Relaxed structures from a DFT study of the ligand transfer F* + BCl3 → Cl* + BFCl2, which hands Cl to a top Al atom (originally bonded to 5 F; already with 1 Cl in place of as many F) on α-AlF3(01-12) at its fivefold site

They can include metastable forms and reference structures, such as a clean host or a free molecule. Learned potentials proposed many of the starting structures, and made any amorphous part.

A slab (Al48BCl4F143), relaxed in r2SCAN+rVV10 with the first 56 atoms held:
196
Lattice="13.872 0 0 0.5614 13.8607 0 0 0 27.5" pbc="T T F"
F 6.68 0.451 6
F 13.616 0.451 6.001
F 3.353 3.916 6
F 10.285 3.914 6.001
F 6.958 7.379 6.001
F 13.898 7.383 6
F 3.633 10.847 6
F 10.57 10.849 6
F 1.965 0.369 7.363
F 8.901 0.369 7.363
F 3.991 1.794 7.396
F 10.927 1.794 7.397
F 5.574 3.834 7.363
F 12.509 3.834 7.362
F 0.663 5.26 7.395
F 7.6 5.259 7.396
F 2.246 7.3 7.363
F 9.181 7.299 7.362
F 4.272 8.725 7.396
F 11.207 8.725 7.395
F 5.854 10.765 7.363
F 12.791 10.765 7.363
F 0.944 12.19 7.396
F 7.88 12.19 7.396
Al 0.153 0.141 7.579
Al 7.089 0.141 7.579
Al 3.762 3.606 7.579
Al 10.697 3.606 7.58
Al 0.434 7.072 7.579
Al 7.37 7.071 7.579
Al 4.042 10.536 7.579
Al 10.978 10.537 7.579
Al 3.605 0.18 7.966
Al 10.541 0.18 7.967
Al 0.277 3.646 7.966
Al 7.214 3.645 7.967
Al 3.886 7.111 7.966
Al 10.822 7.111 7.965
Al 0.559 10.576 7.966
Al 7.494 10.576 7.966
F 6.93 1.913 8.076
F 13.866 1.913 8.076
F 2.002 3.298 8.083
F 8.938 3.297 8.086
F 3.603 5.378 8.076
F 10.539 5.378 8.075
F 5.611 6.763 8.085
F 12.546 6.763 8.082
F 7.211 8.843 8.075
F 14.147 8.843 8.077
F 2.283 10.227 8.084
F 9.219 10.228 8.083
F 3.883 12.308 8.076
F 10.819 12.308 8.077
F 5.891 13.693 8.084
F 12.827 13.693 8.084
F 4.141 3.339 9.421
F 0.805 6.802 9.424
F 7.747 6.803 9.416
F 4.416 10.272 9.42
F 11.345 10.281 9.425
F 1.096 13.737 9.426
F 8.028 13.743 9.426
F 11.049 3.35 9.485
F 3.298 0.608 9.617
F 10.225 0.619 9.611
F 6.932 4.077 9.619
F 13.842 4.059 9.622
F 3.569 7.541 9.611
F 10.508 7.476 9.614
F 7.176 11.019 9.606
F 14.128 11.005 9.615
F 7.878 8.957 10.848
F 11.496 12.405 10.849
F 5.465 0.617 10.894
F 12.397 0.59 10.885
F 0.682 2.011 10.899
F 7.613 2.025 10.889
F 2.131 4.064 10.881
F 4.28 5.485 10.867
F 5.736 7.546 10.862
F 12.666 7.515 10.914
F 0.953 8.943 10.872
F 2.408 10.996 10.879
F 9.338 11.021 10.901
F 4.558 12.42 10.879
F 9.087 4.068 10.991
F 11.21 5.448 10.953
Al 0.279 0.272 11.143
Al 7.215 0.284 11.145
Al 3.884 3.747 11.135
Al 0.557 7.205 11.139
Al 7.484 7.22 11.126
Al 4.156 10.677 11.135
Al 11.09 10.67 11.168
Al 10.679 0.258 11.322
Al 10.83 3.721 11.263
Al 4.03 7.215 11.341
Al 10.944 7.185 11.347
Al 7.623 10.686 11.331
Al 3.751 0.287 11.353
Al 0.423 3.743 11.363
Al 7.353 3.76 11.355
Al 0.695 10.67 11.355
F 10.643 8.955 11.505
F 3.494 2.049 11.618
F 5.599 3.425 11.6
F 12.56 3.393 11.64
F 7.081 5.526 11.606
F 14.046 5.508 11.622
F 2.279 6.88 11.604
F 9.188 6.879 11.608
F 3.769 8.976 11.615
F 12.82 10.34 11.588
F 5.868 10.355 11.591
F 14.323 12.437 11.622
F 7.365 12.451 11.608
F 2.558 13.817 11.621
F 9.492 13.807 11.607
F 10.442 2.004 11.667
F 13.832 0.736 12.884
F 6.958 0.753 12.893
F 3.575 4.221 12.869
F 7.2 7.708 12.862
F 14.159 7.687 12.874
F 3.858 11.152 12.87
F 10.853 11.162 12.903
F 4.457 6.931 13.049
F 7.964 10.387 13.038
F 11.613 13.762 13.044
F 4.161 0.023 13.072
F 0.808 3.49 13.094
F 7.723 3.505 13.067
F 10.62 4.102 13.078
F 11.286 6.806 13.069
F 1.096 10.398 13.076
F 11.636 9.047 13.669
F 8.13 12.552 14.339
F 2.141 0.651 14.388
F 11.161 1.951 14.44
F 4.299 2.165 14.416
F 5.734 4.155 14.37
F 7.964 5.677 14.383
F 2.46 7.549 14.36
F 9.381 7.798 14.426
F 4.584 9.088 14.367
F 6.009 11.068 14.425
F 1.26 12.532 14.398
Al 0.41 0.403 14.519
Al 4 3.902 14.515
F 12.672 4.058 14.503
F 0.909 5.634 14.464
Al 0.727 7.378 14.515
Al 7.631 7.398 14.505
Al 4.282 10.825 14.513
F 12.991 10.924 14.508
Al 7.308 0.422 14.557
F 9.081 0.55 14.639
Al 11.255 10.575 14.58
Al 11.208 7.656 14.714
Al 10.862 0.202 14.818
Al 10.965 3.706 14.828
Al 3.896 0.415 14.909
Al 0.571 3.856 14.943
Al 7.487 3.904 14.875
Al 4.215 7.339 14.884
F 9.528 10.462 14.926
Al 0.882 10.794 14.942
Al 7.77 10.817 14.866
F 12.929 7.202 15.048
F 12.646 0.018 15.082
F 5.688 0.094 15.129
F 7.145 2.091 15.072
F 9.234 3.49 15.067
F 2.375 3.563 15.083
F 3.873 5.543 15.133
F 6.005 7.016 15.07
F 7.417 9.021 15.142
F 2.679 10.487 15.106
F 4.138 12.477 15.119
F 0.262 2.034 15.152
F 0.665 8.993 15.189
F 11.128 12.322 15.152
Cl 10.684 5.826 15.92
F 11.285 9.1 15.862
F 7.175 4.365 16.441
F 3.582 0.844 16.484
F 0.361 4.268 16.538
F 3.911 7.791 16.455
F 0.636 11.262 16.518
F 7.558 11.259 16.457
F 10.72 0.485 16.597
Cl 11.462 3.043 17.085
B 10.474 1.476 17.7
Cl 8.712 1.777 17.775
Cl 11.271 0.884 19.168

A slab (Al48BCl4F143), relaxed in r2SCAN+rVV10 with the first 56 atoms held:
196
Lattice="13.872 0 0 0.5614 13.8607 0 0 0 27.5" pbc="T T F"
F 6.68 0.451 6
F 13.616 0.451 6.001
F 3.353 3.916 6
F 10.285 3.914 6.001
F 6.958 7.379 6.001
F 13.898 7.383 6
F 3.633 10.847 6
F 10.57 10.849 6
F 1.965 0.369 7.363
F 8.901 0.369 7.363
F 3.991 1.794 7.396
F 10.927 1.794 7.397
F 5.574 3.834 7.363
F 12.509 3.834 7.362
F 0.663 5.26 7.395
F 7.6 5.259 7.396
F 2.246 7.3 7.363
F 9.181 7.299 7.362
F 4.272 8.725 7.396
F 11.207 8.725 7.395
F 5.854 10.765 7.363
F 12.791 10.765 7.363
F 0.944 12.19 7.396
F 7.88 12.19 7.396
Al 0.153 0.141 7.579
Al 7.089 0.141 7.579
Al 3.762 3.606 7.579
Al 10.697 3.606 7.58
Al 0.434 7.072 7.579
Al 7.37 7.071 7.579
Al 4.042 10.536 7.579
Al 10.978 10.537 7.579
Al 3.605 0.18 7.966
Al 10.541 0.18 7.967
Al 0.277 3.646 7.966
Al 7.214 3.645 7.967
Al 3.886 7.111 7.966
Al 10.822 7.111 7.965
Al 0.559 10.576 7.966
Al 7.494 10.576 7.966
F 6.93 1.913 8.076
F 13.866 1.913 8.076
F 2.002 3.298 8.083
F 8.938 3.297 8.086
F 3.603 5.378 8.076
F 10.539 5.378 8.075
F 5.611 6.763 8.085
F 12.546 6.763 8.082
F 7.211 8.843 8.075
F 14.147 8.843 8.077
F 2.283 10.227 8.084
F 9.219 10.228 8.083
F 3.883 12.308 8.076
F 10.819 12.308 8.077
F 5.891 13.693 8.084
F 12.827 13.693 8.084
F 4.142 3.338 9.421
F 0.806 6.803 9.424
F 7.747 6.801 9.417
F 4.416 10.271 9.419
F 11.344 10.281 9.426
F 1.093 13.738 9.428
F 8.027 13.741 9.423
F 11.048 3.351 9.484
F 3.299 0.608 9.617
F 10.224 0.622 9.609
F 6.935 4.076 9.621
F 13.844 4.06 9.621
F 3.571 7.54 9.612
F 10.508 7.478 9.613
F 7.178 11.018 9.606
F 14.13 11.004 9.615
F 7.878 8.955 10.849
F 11.493 12.406 10.845
F 5.463 0.616 10.893
F 12.396 0.59 10.892
F 0.683 2.012 10.898
F 7.613 2.025 10.885
F 2.135 4.066 10.884
F 4.282 5.483 10.868
F 5.738 7.542 10.864
F 12.667 7.517 10.912
F 0.954 8.943 10.874
F 2.409 10.996 10.882
F 9.339 11.021 10.907
F 4.56 12.418 10.879
F 9.086 4.067 10.999
F 11.21 5.449 10.951
Al 0.28 0.273 11.147
Al 7.212 0.284 11.14
Al 3.886 3.745 11.137
Al 0.558 7.206 11.139
Al 7.486 7.217 11.127
Al 4.157 10.676 11.134
Al 11.092 10.671 11.17
Al 10.675 0.259 11.317
Al 10.832 3.722 11.262
Al 4.03 7.213 11.342
Al 10.946 7.187 11.345
Al 7.623 10.684 11.331
Al 3.748 0.285 11.353
Al 0.425 3.744 11.362
Al 7.354 3.757 11.359
Al 0.695 10.67 11.358
F 10.644 8.956 11.508
F 3.494 2.048 11.617
F 5.601 3.421 11.601
F 12.561 3.393 11.639
F 7.083 5.522 11.612
F 14.046 5.509 11.62
F 2.28 6.879 11.605
F 9.19 6.878 11.608
F 3.771 8.974 11.614
F 12.82 10.34 11.588
F 5.869 10.353 11.589
F 14.322 12.436 11.622
F 7.364 12.451 11.609
F 2.56 13.812 11.617
F 9.486 13.808 11.6
F 10.44 2.006 11.664
F 13.852 0.732 12.888
F 6.955 0.764 12.888
F 3.592 4.215 12.874
F 7.203 7.701 12.865
F 14.16 7.688 12.874
F 3.862 11.148 12.87
F 10.861 11.166 12.907
F 4.458 6.928 13.049
F 7.96 10.379 13.038
F 11.586 13.762 13.037
F 4.152 0.021 13.073
F 0.815 3.493 13.089
F 7.712 3.492 13.079
F 10.621 4.104 13.075
F 11.29 6.809 13.067
F 1.091 10.402 13.081
F 11.646 9.051 13.672
F 8.132 12.544 14.32
F 2.138 0.658 14.409
F 11.179 1.955 14.437
F 4.301 2.155 14.423
F 5.742 4.134 14.416
F 7.962 5.666 14.4
F 2.463 7.555 14.362
F 9.383 7.795 14.421
F 4.592 9.082 14.369
F 6.012 11.063 14.434
F 1.271 12.532 14.415
Al 0.405 0.404 14.537
Al 7.302 0.408 14.542
Al 4.002 3.892 14.523
F 12.679 4.08 14.487
F 0.92 5.637 14.452
Al 0.729 7.378 14.515
Al 7.634 7.391 14.508
Al 4.284 10.818 14.514
F 12.992 10.933 14.53
F 9.076 0.543 14.647
Al 11.259 10.579 14.586
Al 11.213 7.658 14.712
Al 10.856 0.204 14.809
Al 10.98 3.704 14.821
Al 3.891 0.406 14.915
Al 0.572 3.86 14.938
Al 7.501 3.887 14.892
Al 4.217 7.334 14.884
F 9.531 10.455 14.919
Al 7.775 10.81 14.863
F 12.931 7.196 15.048
Al 0.888 10.796 14.954
F 13.186 13.851 15.016
F 5.686 0.081 15.118
F 0.239 2.045 15.133
F 7.174 2.062 15.12
F 9.248 3.469 15.063
F 2.376 3.554 15.08
F 3.873 5.538 15.128
F 6.007 7.01 15.071
F 7.421 9.016 15.148
F 2.683 10.475 15.104
F 4.136 12.469 15.117
F 0.661 8.992 15.191
F 11.115 12.327 15.166
Cl 10.675 5.825 15.91
F 11.284 9.097 15.864
F 3.593 0.823 16.495
F 0.381 4.285 16.531
F 7.225 4.323 16.471
F 3.918 7.781 16.457
F 0.661 11.254 16.535
F 7.582 11.27 16.451
F 10.681 0.578 16.573
Cl 11.434 3.137 17.11
B 11.354 1.285 17.725
Cl 13.011 0.641 17.941
Cl 10.263 1.189 19.118

A slab (Al48BCl4F143), relaxed in r2SCAN+rVV10 with the first 56 atoms held:
196
Lattice="13.872 0 0 0.5614 13.8607 0 0 0 27.5" pbc="T T F"
F 6.68 0.451 6
F 13.616 0.451 6.001
F 3.353 3.916 6
F 10.285 3.914 6.001
F 6.958 7.379 6.001
F 13.898 7.383 6
F 3.633 10.847 6
F 10.57 10.849 6
F 1.965 0.369 7.363
F 8.901 0.369 7.363
F 3.991 1.794 7.396
F 10.927 1.794 7.397
F 5.574 3.834 7.363
F 12.509 3.834 7.362
F 0.663 5.26 7.395
F 7.6 5.259 7.396
F 2.246 7.3 7.363
F 9.181 7.299 7.362
F 4.272 8.725 7.396
F 11.207 8.725 7.395
F 5.854 10.765 7.363
F 12.791 10.765 7.363
F 0.944 12.19 7.396
F 7.88 12.19 7.396
Al 0.153 0.141 7.579
Al 7.089 0.141 7.579
Al 3.762 3.606 7.579
Al 10.697 3.606 7.58
Al 0.434 7.072 7.579
Al 7.37 7.071 7.579
Al 4.042 10.536 7.579
Al 10.978 10.537 7.579
Al 3.605 0.18 7.966
Al 10.541 0.18 7.967
Al 0.277 3.646 7.966
Al 7.214 3.645 7.967
Al 3.886 7.111 7.966
Al 10.822 7.111 7.965
Al 0.559 10.576 7.966
Al 7.494 10.576 7.966
F 6.93 1.913 8.076
F 13.866 1.913 8.076
F 2.002 3.298 8.083
F 8.938 3.297 8.086
F 3.603 5.378 8.076
F 10.539 5.378 8.075
F 5.611 6.763 8.085
F 12.546 6.763 8.082
F 7.211 8.843 8.075
F 14.147 8.843 8.077
F 2.283 10.227 8.084
F 9.219 10.228 8.083
F 3.883 12.308 8.076
F 10.819 12.308 8.077
F 5.891 13.693 8.084
F 12.827 13.693 8.084
F 4.142 3.338 9.42
F 0.807 6.806 9.424
F 7.748 6.802 9.42
F 4.415 10.27 9.423
F 11.355 10.264 9.413
F 1.097 13.736 9.425
F 8.031 13.734 9.42
F 11.049 3.36 9.484
F 3.292 0.605 9.615
F 10.214 0.635 9.601
F 6.936 4.071 9.622
F 13.844 4.062 9.62
F 3.572 7.538 9.613
F 10.515 7.495 9.619
F 7.175 11.007 9.61
F 14.124 11.003 9.616
F 11.492 12.412 10.806
F 5.46 0.6 10.877
F 12.398 0.599 10.863
F 0.682 2.013 10.893
F 7.613 2.015 10.883
F 2.136 4.065 10.882
F 4.282 5.481 10.872
F 5.738 7.535 10.866
F 12.669 7.522 10.904
F 7.88 8.949 10.865
F 0.947 8.951 10.877
F 2.408 10.996 10.893
F 9.34 11.004 10.872
F 4.556 12.413 10.877
F 9.084 4.063 10.995
F 11.21 5.462 10.96
Al 0.277 0.278 11.142
Al 7.212 0.277 11.134
Al 3.886 3.742 11.137
Al 0.556 7.209 11.141
Al 7.486 7.208 11.134
Al 4.16 10.672 11.139
Al 11.092 10.677 11.13
Al 3.745 0.281 11.348
Al 10.68 0.268 11.298
Al 10.831 3.732 11.262
Al 4.029 7.21 11.346
Al 7.629 10.676 11.338
Al 0.425 3.745 11.36
Al 7.355 3.746 11.363
Al 10.952 7.198 11.362
Al 0.692 10.677 11.359
F 3.496 2.043 11.613
F 5.601 3.414 11.597
F 12.56 3.398 11.637
F 7.089 5.511 11.615
F 14.047 5.51 11.618
F 2.278 6.884 11.605
F 9.195 6.887 11.612
F 3.774 8.973 11.614
F 10.679 8.973 11.556
F 5.877 10.351 11.603
F 12.809 10.358 11.601
F 7.379 12.44 11.61
F 14.314 12.443 11.616
F 2.553 13.814 11.617
F 9.494 13.806 11.598
F 10.442 2.01 11.658
F 6.918 0.74 12.873
F 13.829 0.735 12.888
F 3.6 4.207 12.874
F 7.185 7.681 12.869
F 14.154 7.699 12.869
F 3.871 11.138 12.875
F 10.819 11.217 12.852
F 11.651 13.759 13.002
F 4.143 0.008 13.064
F 0.825 3.474 13.079
F 7.703 3.461 13.081
F 10.609 4.13 13.061
F 4.441 6.933 13.057
F 11.311 6.875 13.083
F 1.061 10.42 13.088
F 8.005 10.39 13.053
F 11.576 9.118 13.883
F 11.208 1.989 14.348
F 2.126 0.64 14.4
F 9.071 0.588 14.44
F 4.291 2.138 14.407
F 5.743 4.103 14.447
F 0.946 5.63 14.392
F 7.931 5.621 14.398
F 2.444 7.571 14.392
F 9.353 7.709 14.4
F 4.587 9.074 14.395
F 6.025 11.046 14.44
F 1.225 12.544 14.429
F 8.164 12.529 14.381
Al 0.388 0.419 14.538
Al 7.3 0.396 14.521
Al 4.003 3.878 14.525
F 12.692 4.08 14.457
Al 0.707 7.369 14.513
Al 7.621 7.353 14.511
Al 11.227 10.736 14.493
Al 4.288 10.809 14.521
F 12.959 11.003 14.553
Al 10.841 0.284 14.751
Al 10.983 3.717 14.803
Al 11.172 7.6 14.809
Al 3.885 0.396 14.905
Al 0.579 3.876 14.92
Al 7.512 3.85 14.906
Al 4.201 7.324 14.9
Al 7.789 10.78 14.892
F 12.927 7.128 15.038
F 9.585 10.442 14.994
Al 0.874 10.797 14.96
F 5.68 0.059 15.092
F 12.604 0.058 15.084
F 7.169 2.029 15.138
F 9.255 3.393 15.052
F 2.378 3.544 15.078
F 3.867 5.528 15.12
F 5.995 6.999 15.081
F 7.437 8.994 15.135
F 2.669 10.476 15.087
F 11.067 12.414 15.109
F 4.136 12.458 15.117
F 0.259 2.055 15.154
F 0.604 9 15.165
Cl 10.647 5.7 15.905
F 11.116 8.668 16.137
F 10.461 0.655 16.463
F 3.59 0.815 16.484
F 0.391 4.35 16.5
F 7.258 4.286 16.488
F 3.908 7.753 16.477
F 0.66 11.242 16.545
F 7.577 11.221 16.48
Cl 11.609 3.03 17.056
B 10.996 1.321 17.725
Cl 12.395 0.373 18.296
Cl 9.611 1.53 18.814

A slab (Al48BCl4F143), relaxed in r2SCAN+rVV10 with the first 56 atoms held:
196
Lattice="13.872 0 0 0.5614 13.8607 0 0 0 27.5" pbc="T T F"
F 6.68 0.451 6
F 13.616 0.451 6.001
F 3.353 3.916 6
F 10.285 3.914 6.001
F 6.958 7.379 6.001
F 13.898 7.383 6
F 3.633 10.847 6
F 10.57 10.849 6
F 1.965 0.369 7.363
F 8.901 0.369 7.363
F 3.991 1.794 7.396
F 10.927 1.794 7.397
F 5.574 3.834 7.363
F 12.509 3.834 7.362
F 0.663 5.26 7.395
F 7.6 5.259 7.396
F 2.246 7.3 7.363
F 9.181 7.299 7.362
F 4.272 8.725 7.396
F 11.207 8.725 7.395
F 5.854 10.765 7.363
F 12.791 10.765 7.363
F 0.944 12.19 7.396
F 7.88 12.19 7.396
Al 0.153 0.141 7.579
Al 7.089 0.141 7.579
Al 3.762 3.606 7.579
Al 10.697 3.606 7.58
Al 0.434 7.072 7.579
Al 7.37 7.071 7.579
Al 4.042 10.536 7.579
Al 10.978 10.537 7.579
Al 3.605 0.18 7.966
Al 10.541 0.18 7.967
Al 0.277 3.646 7.966
Al 7.214 3.645 7.967
Al 3.886 7.111 7.966
Al 10.822 7.111 7.965
Al 0.559 10.576 7.966
Al 7.494 10.576 7.966
F 6.93 1.913 8.076
F 13.866 1.913 8.076
F 2.002 3.298 8.083
F 8.938 3.297 8.086
F 3.603 5.378 8.076
F 10.539 5.378 8.075
F 5.611 6.763 8.085
F 12.546 6.763 8.082
F 7.211 8.843 8.075
F 14.147 8.843 8.077
F 2.283 10.227 8.084
F 9.219 10.228 8.083
F 3.883 12.308 8.076
F 10.819 12.308 8.077
F 5.891 13.693 8.084
F 12.827 13.693 8.084
F 11.074 3.348 9.438
F 0.803 6.809 9.425
F 7.753 6.8 9.422
F 4.421 10.266 9.417
F 11.356 10.263 9.42
F 1.091 13.736 9.422
F 8.033 13.724 9.415
F 4.122 3.359 9.458
F 3.29 0.604 9.613
F 10.227 0.62 9.614
F 6.899 4.09 9.603
F 13.856 4.07 9.621
F 3.579 7.52 9.617
F 10.519 7.519 9.622
F 7.18 10.995 9.614
F 14.114 11 9.615
F 7.614 2.01 10.849
F 11.492 12.417 10.846
F 5.461 0.589 10.864
F 12.391 0.605 10.875
F 0.673 2.018 10.885
F 2.142 4.073 10.944
F 9.075 4.065 10.885
F 4.28 5.473 10.933
F 11.216 5.478 10.916
F 5.747 7.525 10.88
F 12.667 7.528 10.905
F 7.885 8.939 10.883
F 0.94 8.951 10.88
F 2.406 10.995 10.876
F 9.343 10.988 10.87
F 4.558 12.406 10.861
Al 0.274 0.28 11.138
Al 7.209 0.271 11.126
Al 0.555 7.209 11.143
Al 7.493 7.2 11.136
Al 4.16 10.671 11.131
Al 11.096 10.678 11.132
Al 3.887 3.735 11.223
Al 10.824 3.742 11.167
Al 3.744 0.273 11.343
Al 10.681 0.278 11.345
Al 7.351 3.74 11.303
Al 7.631 10.669 11.347
Al 0.423 3.748 11.362
Al 4.026 7.208 11.351
Al 10.96 7.207 11.372
Al 0.693 10.68 11.352
F 3.496 2.023 11.625
F 10.429 2.044 11.636
F 5.623 3.395 11.6
F 12.538 3.417 11.615
F 7.111 5.499 11.614
F 14.033 5.513 11.619
F 2.268 6.893 11.609
F 9.21 6.879 11.613
F 3.771 8.976 11.596
F 10.703 8.975 11.613
F 5.879 10.348 11.607
F 12.808 10.359 11.614
F 7.388 12.433 11.612
F 14.311 12.443 11.609
F 2.549 13.806 11.605
F 9.488 13.815 11.602
F 6.906 0.739 12.862
F 13.826 0.738 12.873
F 10.517 4.217 12.936
F 7.226 7.639 12.887
F 14.118 7.688 12.873
F 3.864 11.14 12.864
F 10.791 11.205 12.853
F 7.758 3.456 13.011
F 3.666 4.135 12.985
F 4.71 13.833 13.05
F 0.808 3.474 13.073
F 11.309 6.894 13.119
F 4.433 6.968 13.052
F 1.075 10.416 13.074
F 8.022 10.382 13.062
F 11.624 13.836 13.062
F 11.516 9.126 14.144
F 12.665 4.093 14.338
F 2.119 0.644 14.368
F 9.049 0.624 14.4
F 4.29 2.101 14.379
F 11.24 2.082 14.351
F 5.801 4.141 14.402
F 0.924 5.638 14.431
F 2.408 7.606 14.367
F 4.57 9.085 14.37
F 6.027 11.028 14.434
F 1.235 12.544 14.413
F 8.174 12.517 14.377
Al 0.382 0.419 14.519
Al 7.302 0.378 14.506
F 7.89 5.577 14.545
Al 7.601 7.344 14.544
Al 0.682 7.376 14.517
F 9.351 7.548 14.48
Al 4.279 10.81 14.512
Al 11.213 10.832 14.491
F 12.95 11.057 14.471
Al 10.943 3.788 14.576
Al 4.036 3.845 14.743
Al 7.503 3.792 14.776
Al 3.878 0.392 14.883
Al 10.82 0.379 14.911
Al 0.551 3.869 14.899
Al 4.162 7.347 14.884
Al 11.149 7.518 14.909
Al 0.861 10.81 14.931
Al 7.792 10.783 14.906
F 9.234 3.411 14.982
F 5.689 0.056 15.095
F 12.618 0.062 15.085
F 7.143 2.041 15.088
F 0.228 2.055 15.126
F 2.32 3.551 15.094
F 3.838 5.584 15.067
F 5.965 7.041 15.054
F 12.909 7.111 15.079
F 0.553 9.016 15.14
F 7.484 8.989 15.142
F 2.654 10.482 15.085
F 9.598 10.462 15.054
F 4.138 12.451 15.101
F 11.052 12.463 15.139
Cl 10.78 5.443 16.008
F 10.941 8.284 16.38
F 3.539 0.75 16.469
F 7.281 4.08 16.533
F 0.198 4.28 16.47
F 3.866 7.806 16.453
F 0.595 11.233 16.514
F 7.545 11.224 16.486
Cl 10.436 1.011 16.925
Cl 4.633 3.459 17.002
F 5.998 5.783 17.361
B 6.201 4.481 17.556
Cl 6.724 3.917 19.147

A slab (Al48Cl2F142), relaxed in r2SCAN+rVV10 with the first 56 atoms held:
192
Lattice="13.872 0 0 0.5614 13.8607 0 0 0 27.5" pbc="T T F"
F 6.68 0.451 6
F 13.616 0.451 6.001
F 3.353 3.916 6
F 10.285 3.914 6.001
F 6.958 7.379 6.001
F 13.898 7.383 6
F 3.633 10.847 6
F 10.57 10.849 6
F 1.965 0.369 7.363
F 8.901 0.369 7.363
F 3.991 1.794 7.396
F 10.927 1.794 7.397
F 5.574 3.834 7.363
F 12.509 3.834 7.362
F 0.663 5.26 7.395
F 7.6 5.259 7.396
F 2.246 7.3 7.363
F 9.181 7.299 7.362
F 4.272 8.725 7.396
F 11.207 8.725 7.395
F 5.854 10.765 7.363
F 12.791 10.765 7.363
F 0.944 12.19 7.396
F 7.88 12.19 7.396
Al 0.153 0.141 7.579
Al 7.089 0.141 7.579
Al 3.762 3.606 7.579
Al 10.697 3.606 7.58
Al 0.434 7.072 7.579
Al 7.37 7.071 7.579
Al 4.042 10.536 7.579
Al 10.978 10.537 7.579
Al 3.605 0.18 7.966
Al 10.541 0.18 7.967
Al 0.277 3.646 7.966
Al 7.214 3.645 7.967
Al 3.886 7.111 7.966
Al 10.822 7.111 7.965
Al 0.559 10.576 7.966
Al 7.494 10.576 7.966
F 6.93 1.913 8.076
F 13.866 1.913 8.076
F 2.002 3.298 8.083
F 8.938 3.297 8.086
F 3.603 5.378 8.076
F 10.539 5.378 8.075
F 5.611 6.763 8.085
F 12.546 6.763 8.082
F 7.211 8.843 8.075
F 14.147 8.843 8.077
F 2.283 10.227 8.084
F 9.219 10.228 8.083
F 3.883 12.308 8.076
F 10.819 12.308 8.077
F 5.891 13.693 8.084
F 12.827 13.693 8.084
F 4.137 3.339 9.419
F 11.066 3.348 9.44
F 0.807 6.806 9.426
F 7.751 6.804 9.423
F 4.42 10.268 9.424
F 11.359 10.263 9.419
F 1.094 13.734 9.422
F 8.028 13.73 9.421
F 3.295 0.602 9.615
F 10.233 0.616 9.615
F 6.908 4.075 9.612
F 13.838 4.07 9.615
F 3.578 7.535 9.616
F 10.522 7.519 9.624
F 7.18 10.997 9.614
F 14.121 10.999 9.616
F 11.499 12.413 10.847
F 5.459 0.594 10.882
F 12.397 0.601 10.879
F 0.675 2.015 10.88
F 7.602 2.011 10.869
F 2.132 4.067 10.873
F 9.069 4.059 10.917
F 4.278 5.48 10.88
F 11.215 5.477 10.908
F 5.743 7.531 10.882
F 12.673 7.523 10.915
F 0.948 8.946 10.879
F 7.888 8.942 10.88
F 2.413 10.991 10.887
F 9.347 10.989 10.869
F 4.559 12.409 10.881
Al 0.276 0.276 11.139
Al 7.212 0.272 11.138
Al 3.878 3.74 11.137
Al 0.559 7.206 11.144
Al 7.493 7.203 11.141
Al 4.166 10.669 11.142
Al 11.1 10.676 11.133
Al 10.822 3.74 11.171
Al 10.685 0.274 11.348
Al 0.42 3.744 11.349
Al 7.343 3.74 11.341
Al 7.636 10.671 11.347
Al 3.745 0.278 11.351
Al 4.031 7.208 11.351
Al 10.96 7.202 11.376
Al 0.698 10.675 11.354
F 3.489 2.041 11.612
F 10.436 2.038 11.637
F 5.59 3.414 11.591
F 12.544 3.413 11.613
F 7.097 5.506 11.608
F 14.045 5.508 11.618
F 2.278 6.884 11.611
F 9.207 6.882 11.618
F 3.778 8.97 11.617
F 10.707 8.972 11.61
F 5.884 10.346 11.61
F 12.814 10.354 11.612
F 7.387 12.433 11.612
F 14.319 12.439 11.613
F 2.553 13.812 11.609
F 9.493 13.811 11.602
F 6.915 0.726 12.875
F 13.847 0.739 12.877
F 3.587 4.203 12.879
F 10.546 4.218 12.927
F 7.207 7.664 12.883
F 14.143 7.682 12.878
F 3.873 11.131 12.88
F 10.798 11.196 12.854
F 4.129 0.003 13.069
F 7.675 3.447 13.051
F 0.835 3.474 13.062
F 4.434 6.932 13.067
F 11.312 6.888 13.119
F 1.082 10.404 13.074
F 8.03 10.393 13.063
F 11.638 13.826 13.06
F 11.523 9.115 14.142
F 12.674 4.09 14.34
F 2.126 0.632 14.438
F 9.07 0.618 14.398
F 4.263 2.136 14.404
F 11.28 2.068 14.354
F 0.938 5.623 14.424
F 7.897 5.584 14.374
F 2.429 7.57 14.405
F 4.579 9.066 14.41
F 6.03 11.026 14.431
F 1.246 12.534 14.394
F 8.18 12.52 14.415
Al 0.385 0.407 14.525
Al 7.321 0.393 14.526
Al 3.978 3.872 14.533
F 5.723 4.089 14.475
Al 7.61 7.318 14.53
Al 0.692 7.364 14.524
F 9.359 7.561 14.496
Al 4.289 10.803 14.528
Al 11.218 10.818 14.493
F 12.959 11.041 14.468
Al 10.941 3.774 14.57
Al 3.895 0.389 14.915
Al 10.83 0.372 14.912
F 9.257 3.378 14.927
Al 7.501 3.824 14.89
Al 0.545 3.862 14.896
Al 4.187 7.321 14.91
Al 11.153 7.506 14.918
Al 0.865 10.802 14.925
Al 7.797 10.771 14.909
F 12.632 0.045 15.089
F 5.689 0.056 15.078
F 7.154 2.028 15.135
F 0.238 2.055 15.116
F 2.349 3.557 15.1
F 3.852 5.525 15.124
F 5.984 6.992 15.1
F 12.922 7.097 15.075
F 0.572 9.006 15.142
F 7.471 8.973 15.12
F 2.662 10.475 15.09
F 9.602 10.451 15.057
F 4.147 12.449 15.131
F 11.065 12.451 15.135
Cl 10.772 5.439 15.994
F 10.979 8.289 16.386
F 3.628 0.817 16.497
F 0.23 4.271 16.473
F 7.32 4.273 16.478
F 3.894 7.743 16.489
F 0.606 11.241 16.505
F 7.533 11.183 16.495
Cl 10.476 0.987 16.932
